crystal & method & remark & result \\
\hline
rhodium(001) in contact with α-cristobalite-type silica(111) & r2SCAN+rVV10 & - & interfacial spacing d 2.48 Å \\
1L-bismuth telluride/1L-germanium monohydride & r2SCAN+rVV10 & unreliable, as it has next to no gap & vdW gap width 2.612 Å; interface dipole energy 0.042 eV \\
single-layer palladium diselenide/bismuth(01-12) & r2SCAN+rVV10 & - & height of the monolayer above the substrate surface 3.041 Å \\
bismuth(0001) in contact with SrO-terminated strontium titanate (001) & r2SCAN+rVV10 & - & interfacial spacing d 3.25 Å \\
copper(001) in contact with Sr-terminated SrVO3(001) & r2SCAN+rVV10 & - & interfacial spacing d 3.00 Å \\
tin(100) in contact with magnesium oxide (001) & r2SCAN+rVV10 & - & interfacial spacing d 3.10 Å \\
indium(101) in contact with BaO-terminated barium titanate (001) & r2SCAN+rVV10 & - & interfacial spacing d 3.17 Å \\
iridium(111) in contact with Sr-terminated SrVO3(001) & r2SCAN+rVV10 & - & interfacial spacing d 3.10 Å \\